Formula	System	Theory	Remark	Result
sapphire (alumina)	Hf_{Al} center, net spin 0 μB at charge -1 and 1 μB at charge -2	HSE06	-	ΔQ in the one-dimensional configuration coordinate diagram (-1/-2) 2.39 amu^½ Å; max. atomic displacement, -1/-2 0.21 Å
GeCl4 on an unpassivated Si(100) wafer surface, p(2×2) with buckled dimers	coverage 0.85 per nm², reacted: split into GeCl2 (on Si) and 2 × Cl (on Si), 2 Ge-Cl bonds opened	HSE06-D3//r²SCAN+rVV10	the same calculation in r2SCAN+rVV10 missed its lab check; other products may be lower	reactive chemisorption energy, gas-phase reference (negative = exothermic) -5.16 eV
bare (001)-oriented monoclinic WO3 surface	ordered monolayer of the phosphonic acid C4H11O3P (R-PO(OH)2 → RPO3H* + H*, R = butyl, H* on a surface anion), 3.69 molecules per nm², 2 per cell	BEEF-vdW on rev-vdW-DF2 geometries	not checked against measurements; protons moved, so the layer isn't quite the equation's product	energy change per molecule on reaction of the gas with the uncoated surface (negative if energy is released) -1.46 eV
intermediate in the aqueous oxidation of the Si-Si bond of SiH(OSiH3)(SiH3)-SiH3 (a cluster model of silicon's native oxide) by H2O2	3 further explicit waters, etchant at 1 mol/L, multistep oxidation; at this point: adduct	B3LYP-D4/C-PCM	-	internuclear distance of the scissile Si–Si bond to the leaving group 2.360 Å
La_i in amorphous La2O3	charge +3, mean over cells' lowest sites	r²SCAN	this method missed its lab check; a learned potential made the glass	minimum interatomic distance to La 2.34 Å
amorphous SiBCN with 8% H (modelled as Si28B24N54C8H10)	reaction Si-N + H2O → Si-OH + H-N of one molecule with one Si-N bond, at one 1.81 Å bond picked for a low product, with the attacked Si bonded to 4 N, and the leaving N to 2 B and 1 Si at angles of 98° and 110° to the bond	r²SCAN+rVV10	this method missed its lab check on reaction energies; the glass is a bond-switching model; this glass's gap and easiest reactions may be those of defects; the molecule splits at another bond first	free energy change of the reaction at 25 °C with every gaseous species at 1 bar -2.67 eV; free energy change of the reaction at 400 °C with every gaseous species at 1 bar -2.05 eV; free energy change of the reaction at 900 °C with every gaseous species at 1 bar -1.27 eV
β-gallium oxide	B_{Ga} center, on the 4i site with 4 O neighbours at a mean 1.85 Å, with the pure elements as reservoirs	HSE06	not checked against measurements	formation energy for EF in the middle of the band gap -0.35 eV; lowest-formation-energy charge state at midgap 0.00 e; defect formation energy ΔHD,q (q = +2, EF = EV) -1.70 eV; defect formation energy ΔHD,q (q = +1, EF = EV) -1.23 eV; defect formation energy ΔHD,q (q = 0, EF = EV) -0.35 eV
scandium-doped Hf0.5Zr0.5O2 in the polar Pca2_1 phase, Sc on 6.25% of cation sites with compensating V_O on 1.56% of O sites	clamped to the polar phase's (001) plane at -2% biaxial strain, in its own lowest orientation, one quasi-random Hf15Zr15Sc2O63 cell	r²SCAN	not checked against measurements	minimum pseudocubic lattice parameter 4.950 Å; middle pseudocubic lattice parameter 5.152 Å; length of the longest pseudocubic cell edge 5.280 Å
bare NiSi(010), in the setting Pnma, whose b is the shortest axis	C atom (bonded to H and 2 C, and to Ni of the surface; one of 2 alike) of intact adsorbed aniline, coverage 0.89 per nm²	PBEsol ΔSCF on r²SCAN+rVV10 geometries	its lab check passed, but had no case like this; the thin slab distorts; the surface is metastable, as it has a lower form	C 1s binding energy (referenced to the Fermi level, calibrated to one measured line) 284.54 eV
WF6 + SiH4 → W(SiH3)F5 + HF (silylation, gas phase)	-	PBE0-D3(BJ)//ωB97X-D3(BJ)	not checked against measurements	H(products) − H(reactants) at 298 K 153.3 kJ/mol
Si–Si bond cleavage by water in the Si cluster model Si(OH)3-SiH2OH in the aqueous phase	3 further explicit waters, in pure water, associative path	PBE0-D3(BJ)/SMD//B3LYP-D4	this method missed its lab check; in ωB97M-V/SMD it lies below a neighboring minimum, so is no barrier from that side	Gibbs activation energy ΔG‡ of TS1 measured from the separate reactants (2 H transfers with formation of the Si-O bond, 25 °C) 75.8 kJ/mol; free energy of the hydrogen-transfer transition state TS2 with respect to the isolated reactants at 25 °C 78.6 kJ/mol
neutral B atom interacting with a neutral Fe atom in vacuum	lowest electronic state found, relative to the separate atoms	scalar-relativistic r²SCAN	not checked against measurements	interatomic potential at 1.4 Å -1.378 eV; interatomic potential at 1.5 Å -2.314 eV
gas-phase reaction HfCl4 + cyclo[OSiH2OSiH2OSiH2] → Hf(OSiH2OSiH2OSiH2Cl)Cl3	second reactant: a molecular model of a siloxane ring of three Si; surface modeled: silica	transition-state theory with Eckart tunneling on PBE0-D3(BJ)//ωB97X-D3(BJ)	not checked against measurements	log₁₀ of the second-order rate constant (cm³ molecule⁻¹ s⁻¹) in the infinite-pressure limit at 100 °C -20.4; log₁₀ of the second-order rate constant (cm³ molecule⁻¹ s⁻¹) in the infinite-pressure limit at 200 °C -19.1; log₁₀ of the second-order rate constant (cm³ molecule⁻¹ s⁻¹) in the infinite-pressure limit at 300 °C -18.2; log₁₀ of the second-order rate constant (cm³ molecule⁻¹ s⁻¹) in the infinite-pressure limit at 400 °C -17.6
pseudomorphic Ru/Pd(111)	-	RPBE	the same calculation in r2SCAN+rVV10 missed its lab check on wetting; the program warned about an electronic state; the slab's magnetism may be an artefact	differential formation energy per atom of monolayer 2 (reference: unstrained bulk metal) -0.27 eV; differential formation energy per atom of monolayer 3 (reference: unstrained bulk metal) 0.00 eV
BH2N(CH3)2* → N(CH3)2* + BH2* on Mo(111)	-	harmonic transition-state theory on rev-vdW-DF2	this method missed its lab check on barriers	lg(k_fwd/s⁻¹) at 200 °C 8.0; lg(k_fwd/s⁻¹) at 300 °C 9.0; lg(k_fwd/s⁻¹) at 400 °C 9.7; log10 of the reverse reaction rate per site in s⁻¹ at unit coverages and 300 °C 5.1; log10 of the probability of reaction per surface impingement from the gas at 300 °C 0.0
reaction Ru(dmbd)(CO)3* → Ru(CH3C(CH)C(CH2)CH3)(CO)3* + H* on Ru(10-11)	dmbd: 2,3-dimethylbutadiene	r²SCAN+rVV10//rev-vdW-DF2	this method puts whole depositions too far uphill	ΔEr (each adsorbed species calculated separately) -0.51 eV